formula  symmetry  system  theory  result
hexagonal Mn2Te3  #193  (10-11)-oriented surface, film thickness 8.1 Å  LDA  total magnetic moment per atom 1.3 Bohr magnetons per atom
tetragonal Br4Cl2NiRb2  #139  -  MACE-MPA-0 (machine-learned potential)  C44 6.39 GPa; νH 0.321; speed of sound (longitudinal, polycrystalline) 2.142 km s⁻¹; vt (polycrystal) 1.101 km s⁻¹; Debye characteristic temperature from elastic data 117.8 K